DFT results

crystal; case; method; remark; result
a-Al2O3 with an OH site density of 7.2 sites/nm²; "reaction [C4H12NSi]* + Mo(C6H6)2 → [C4H12NSi]Mo(C6H6)* + C6H6 at a full inhibitor layer of bis(dimethylamino)dimethylsilane (bound by SiMe2(NMe2)2 + H* → SiC4H12N* + C2H7N; 1.8 per nm²), supercell area 1.11 nm², p_gas = 10 Pa"; transition-state theory on rev-vdW-DF2//r2SCAN+rVV10; "not checked against measurements; a structure isn't fully relaxed; from a constrained structure, not a true saddle; one patch of a glass that a learned potential made; the slab has a lower form; the true top may be higher; with estimated vibrations"; decadic logarithm of the reaction probability per incident molecule at 250 °C -20.9
pristine TiN(100); "reaction [C6H5S]* + Ru(EtCp)2 → EtCp* + [C6H5S]Ru(EtCp) (Ru(EtCp)2 = bis(ethylcyclopentadienyl)ruthenium) at a full inhibitor layer of benzenethiol (bound by PhSH → C6H5S* + ½ H2; 2.8 per nm²), less one molecule per cell,, supercell area 1.78 nm², p_gas = 10 Pa"; transition-state theory on r2SCAN+rVV10; "not checked against measurements; a lower path may exist; from a constrained structure, not a true saddle; with estimated vibrations"; decadic logarithm of the reaction probability per incident molecule at 250 °C -30.4
bare W(110) surface; reaction SiH2I2 → SiHI* + H* + I* (in which further bonds part too), supercell area 1.13 nm², p_gas = 10 Pa; transition-state theory on optB88-vdW//r2SCAN+rVV10; "r2SCAN+rVV10 missed its lab check on sticking probabilities; a lower, reacted state exists; an upper limit; no saddle was found"; decadic logarithm of the reaction probability per incident molecule at 250 °C 0.0
homogeneous gas-phase protolytic reaction between HfI4 and HCl producing HfClI3 and HI; -; transition-state theory with Eckart tunneling on ωB97M-V//ωB97X-D3(BJ); this method missed its lab check on rates; "decadic logarithm of the fraction of reactive collisions in the infinite-pressure limit at 100 °C -7.4; decadic logarithm of the fraction of reactive collisions in the infinite-pressure limit at 200 °C -6.5; decadic logarithm of the fraction of reactive collisions in the infinite-pressure limit at 300 °C -5.9; decadic logarithm of the fraction of reactive collisions in the infinite-pressure limit at 400 °C -5.4"
gas-phase reaction HfCl4 + Si(OH)(CH3)(OSiH3)2 → Hf(OSi(CH3)(OSiH3)2)Cl3 + HCl; "second reactant: a molecular model of a silanol beside a methyl; surface modeled: a low-k organosilicate"; transition-state theory with Eckart tunneling on ωB97M-V//ωB97X-D3(BJ); "not checked against measurements; another of the model's groups binds in the highest saddle, which may lie too low; overstated, as the saddle lies below the reactants"; "decadic logarithm of the fraction of reactive collisions in the infinite-pressure limit at 100 °C -3.1; decadic logarithm of the fraction of reactive collisions in the infinite-pressure limit at 200 °C -4.0; decadic logarithm of the fraction of reactive collisions in the infinite-pressure limit at 300 °C -4.5; decadic logarithm of the fraction of reactive collisions in the infinite-pressure limit at 400 °C -4.9"
gas-phase oxidative addition Pt(CH3)2(cod) + H2 → PtH2(CH3)2(cod); cod: 1,5-cyclooctadiene; transition-state theory with Eckart tunneling on ωB97M-V//ωB97X-D3(BJ); "this method missed its lab check on rates; may be far slower at low pressure"; "decadic logarithm of the fraction of reactive collisions in the infinite-pressure limit at 100 °C -18.4; decadic logarithm of the fraction of reactive collisions in the infinite-pressure limit at 200 °C -15.3; decadic logarithm of the fraction of reactive collisions in the infinite-pressure limit at 300 °C -13.3; decadic logarithm of the fraction of reactive collisions in the infinite-pressure limit at 400 °C -11.9"
gas-phase oxidative addition of Si2H6 to Ni(CO)3 to form Ni(SiH3)2(CO)3; -; transition-state theory with Eckart tunneling on ωB97M-V//ωB97X-D3(BJ); "this method missed its lab check on rates; may be far slower at low pressure"; "decadic logarithm of the fraction of reactive collisions in the infinite-pressure limit at 100 °C -6.6; decadic logarithm of the fraction of reactive collisions in the infinite-pressure limit at 200 °C -6.2; decadic logarithm of the fraction of reactive collisions in the infinite-pressure limit at 300 °C -5.9; decadic logarithm of the fraction of reactive collisions in the infinite-pressure limit at 400 °C -5.6"
bare Ru(0001) surface; "reaction [C4H10O3P]* + MoCl5 → Cl* + [C4H10O3P]MoCl4* at a full inhibitor layer of butylphosphonic acid (bound by BuPO3H2 → PC4H10O3* + ½ H2; 5.7 per nm²), less one molecule per cell,, supercell area 1.57 nm², p_gas = 10 Pa"; transition-state theory on r2SCAN+rVV10; "not checked against measurements; each molecule is taken to wait as the bound ion; from a constrained structure, not a true saddle; includes a rearrangement of the surface; the reference layer relaxed to a lower form; the top may be a constrained point on the way into the layer; with estimated vibrations"; decadic logarithm of the reaction probability per incident molecule at 400 °C 0.0